Simulation summary

crystal	case	method	remark	result
*SiH₃Br → *SiH₂Br + *H over Mo(111)	-	harmonic transition-state theory on rev-vdW-DF2	this method missed its lab check on barriers; it probably has a faster way to split	log10 of the forward rate constant in s⁻¹ (200 °C) 12.8; log10 of the forward rate constant in s⁻¹ (300 °C) 12.9; log10 of the forward rate constant in s⁻¹ (400 °C) 12.9; log10 of the backward rate constant in s⁻¹ (300 °C, per site at unit coverages) 6.9; log10 of the reaction probability per collision from the gas (300 °C) 0.0
a-Al₂O₃ (7.2 OH/nm²)	reaction O-H* + MoCl5 → O-MoCl4* + HCl at a full inhibitor layer of benzenethiol (bound by PhSH + OH* → C6H5S* + H2O; 2.7 per nm²), less one molecule per cell,, 1.11 nm² cell, gas at 10 Pa	transition-state theory on rev-vdW-DF2//r2SCAN+rVV10	not checked against measurements; one patch of a glass that a learned potential made; the slab has a lower form; with estimated vibrations	log10 of the net rate per site in s⁻¹, ignoring competing reactions (250 °C) -1.8; log10 of the net rate per site in s⁻¹, ignoring competing reactions (400 °C) -1.9; log10 of the net rate per site in s⁻¹, ignoring competing reactions (550 °C) -2.0
amorphous MoO₃ surface bearing 4.1 OH groups per square nanometer, a model of the native oxide on Mo metal	reaction OH* + EtOH → OEt* + H2O (EtOH = ethanol), 1.46 nm² cell	r2SCAN+rVV10	one patch of a glass that a learned potential made	lower bound on the transition state's imaginary frequency 157 cm-1; zero-point correction to the transition-state energy (relative to the separated reactants) -0.01 eV
reaction In(AsH₃)(g) → In(g) + AsH₃(g)	-	r2SCAN-D4//ωB97X-D3(BJ)	not checked against measurements	bond dissociation energy at 0 K 0.12 eV